At the SCAN+rVV10 level, neutral S_i in monoclinic Ba4Bi2S (space group #12) (28-atom cell, from the pure elements) (remark: doubtful: it includes the strain energy of another functional's geometry) shows a formation energy of -2.1 eV.
At the PBEsol level, neutral V_Te (next to 4 Zn) in trigonal MgZn2Se2Te (space group #156) (48-atom cell, from the pure elements) shows a formation energy of 2.8 eV.
At the PET-OMat-S (machine-learned potential) level, neutral C_N in rhombohedral Zr4CuC2N (space group #166) (32-atom cell, from the pure elements) shows a formation energy of 1.8 eV.
At the r2SCAN+SOC level, neutral H_i in tetragonal LaCu3Ga4 (space group #123) (32-atom cell, from the pure elements) (remark: doubtful: it includes the strain energy of another functional's geometry) shows a formation energy of -0.3 eV.
According to HSE06, neutral V_Cd in monoclinic Na6CdGe2 (space group #12) (36-atom cell, from the pure elements) (remark: doubtful: it includes the strain energy of another functional's geometry) has a formation energy of 1.4 eV.
According to PET-OMat-S (machine-learned potential), a neutral Se vacancy (site 3 of 5) in HfZr4Se10 (space group C2/m) (30-atom cell, from the pure elements) (remark: doubtful: it includes the strain energy of another functional's geometry) has a formation energy of 2.7 eV.
According to r²SCAN, neutral V_Ga in triclinic Zn2Ga2Al3 (space group #2) (28-atom cell, from the pure elements) has a formation energy of 0.1 eV.
At the PET-OMat-S (machine-learned potential) level, neutral V_Ru in tetragonal RuPtGa2 (space group #123) (32-atom cell, from the pure elements) shows a formation energy of 0.8 eV.
At the r2SCAN+D3(BJ) level, a neutral Ag interstitial in Ca5Ag3 (space group Fmmm) (32-atom cell, Ag-rich) (remark: doubtful: it includes the strain energy of another functional's geometry) shows a formation energy of 0.4 eV.
According to PET-MAD-S 1.6 (machine-learned potential), neutral Pb_Zr (8-fold site) in hexagonal Zr5Pb3Sb (space group #193) (36-atom cell, from the pure elements) has a formation energy of 1.9 eV.
At the HSE06 level, neutral V_As (site 1 of 3) in monoclinic In4NAs3 (space group #4) (32-atom cell, from the pure elements) (remark: doubtful: it includes the strain energy of another functional's geometry) shows a formation energy of 1.5 eV.
At the BEEF-vdW level, neutral V_W in tetragonal WCo2Pt (space group #119) (36-atom cell, from the pure elements) (remark: doubtful: it includes the strain energy of another functional's geometry) shows a formation energy of 1.7 eV.
According to TM, neutral N_i in rhombohedral Ba2Pd3In (space group #166) (24-atom cell, from the pure elements) (remark: doubtful: it includes the strain energy of another functional's geometry) has a formation energy of 0.6 eV.
At the PET-MAD-S 1.6 (machine-learned potential) level, neutral V_Y (site 3 of 4) in monoclinic ordered Y3Sc0.5Al0.5N4 (space group #10) (32-atom cell, from the pure elements) shows a formation energy of 8.1 eV.
At the PBEsol level, neutral As_Sb (site 3 of 3) in orthorhombic ordered In0.25Ga0.75As0.25Sb0.75 (space group #25) (32-atom cell, from the pure elements) shows a formation energy of -0.2 eV.
According to BEEF-vdW, neutral Au_Nb in tetragonal TiNbAu (space group #129) (24-atom cell, from the pure elements) (remark: doubtful: it includes the strain energy of another functional's geometry) has a formation energy of -0.1 eV.